PBE+D3(BJ)-ATM predicts that trigonal ordered WSe0.5Te1.5 (space group P3m1, no. 156) (under an applied pressure of 6 GPa) has an atomic volume of 21.3 Å^3/atom. PET-OMat-S (machine-learned potential) gives monoclinic Ag3Cu2NiSn2 (space group Pm, no. 6) (under biaxial strain of -0.75% in the (001) plane) an atomic volume of 16.6 Å^3/atom. PET-MAD-S 1.6+D3(BJ) (machine-learned potential) predicts that 2H-GaSb has an atomic volume of 28.4 Å^3/atom. SevenNet-l3i5+D3(BJ) (machine-learned potential) gives SnSSe (space group P2/m) (+1% uniaxial strain along [001]) an atomic volume of 24.6 Å^3/atom. GFN1-xTB (tight binding) predicts that monoclinic ordered Ge0.8125Si0.1875 (space group Cm, no. 8) (uniaxial strain ε = -0.5% along [010]) has an atomic volume of 23.8 Å^3/atom. DFT (r2SCAN) predicts that orthorhombic Pb3TiZr2O9 (space group Cmmm, no. 65) (under an applied pressure of 12 GPa) has an atomic volume of 12.9 Å^3/atom. DFT (r2SCAN) predicts that monoclinic ordered ScAl0.5Ga1.5As3 (space group Cm, no. 8) (under an applied pressure of 1.5 GPa) has an atomic volume of 20.1 Å^3/atom. MACE-MPA-0 (machine-learned potential) gives cementite-type Co3C (uniaxial strain ε = -3.6% along [100]) an atomic volume of 8.8 Å^3/atom. DFT (PBE) gives tetragonal In3NAs2 (space group I-4m2, no. 119) an atomic volume of 24.2 Å^3/atom. PET-OMAD-S (machine-learned potential) gives rhombohedral MgSnN2 (space group R3m, no. 160) an atomic volume of 14.1 Å^3/atom. PET-MAD-S 1.6 (machine-learned potential) gives tetragonal CoRuSi2 (space group P4mm, no. 99) (under an applied pressure of 3 GPa) an atomic volume of 11.8 Å^3/atom. GFN1-xTB (tight binding) gives monoclinic ordered NiSi0.75Ge0.25 (space group Pm, no. 6) (uniaxial strain ε = +3% along [100]) (remark: doubtful: it relaxed to a cell whose proportions differ from the given one's by over 8%) an atomic volume of 13.8 Å^3/atom.